Calculated properties

Task: estimate the GGA-PBEsol result for intermetallic YAuZn2Ga (I-4m2).
Answer: formation energy per atom -0.47 eV atom⁻¹

Task: estimate the DFT-LDA result for BaO6SSe (R3).
Answer: calculated bandgap energy 3.92 eV

Q: What does GGA-PBEsol give for Cs2HgSe2 (cesium mercury selenide) (I4/mmm)?
A: The lowest zone-center optical phonon frequency (negative if imaginary) is 12.35 cm-1, the direction-averaged optical dielectric constant is 3.543, the lattice thermal conductivity (κ_xx + κ_yy + κ_zz)/3 at 300 K is 0.760 W m⁻¹ K⁻¹, the lattice thermal conductivity κ_⊥ (normal to c) at 300 K is 0.819 W m⁻¹ K⁻¹, the κ_L,c(300 K) is 0.644 W m⁻¹ K⁻¹ and the Tr(κ_L)/3 at 300 K with zero isotopic mass variance is 0.760 W m⁻¹ K⁻¹.

Task: estimate the AM05 result for Hg2Mg2Se3Te (P3m1) (-1% (0001) biaxial strain).
Answer: energy difference ΔE with respect to the unstrained lattice 1.435 meV/atom and ⟨σ_∥⟩ (tension positive) -0.771 GPa

Q: What does QSGW give for MgHg4Se5 (I-4)?
A: The calculated min. direct gap is 0.808 eV.

Task: estimate the r2SCAN meta-GGA result for Cu3Sc (I4/mmm).
Answer: bulk resistivity × MFP, basal plane 9.988 10⁻¹⁶ Ω m² and ρ_0 × λ (∥ c) 19.61 10⁻¹⁶ Ω m²

Task: estimate the GGA-PBEsol result for Lu2TiCo3 (P2/m).
Answer: V/N 15.2 Å³ per atom

Task: estimate the GGA-PBEsol result for MgLu2IrO6 (magnesium lutetium iridium oxide) (R-3) (lattice parameters set to MgLu2CoO6 values).
Answer: density of states within about 0.2 eV of the Fermi energy 0.522 states/eV per atom, spin polarization near E_F -28.98 % and maximum atom-resolved spin moment 0.268 Bohr magnetons

Q: What does r2SCAN meta-GGA give for Cs2SnHgBr6 (R-3)?
A: The formation energy per atom is -1.38 eV atom⁻¹.

Task: estimate the HSE06 hybrid DFT result for intermetallic TiNb2Mo3 (P4/mmm) (remark: doubtful: it includes the strain energy of another functional's geometry).
Answer: formation energy per atom -0.07 eV atom⁻¹

Q: What does HSE06 hybrid DFT give for MgCd3Hg2Se6 (P3m1) (remark: without LO-TO splitting)?
A: The ω_max(Γ) is 294 cm-1.

Task: estimate the GGA-PBEsol result for intermetallic V2Pt3 (I4/mmm).
Answer: unit-cell parameter a 2.694 Å, c 19.30 Å, density ρ 16.29 g cm⁻³ and mean nearest-neighbour distance 2.645 Å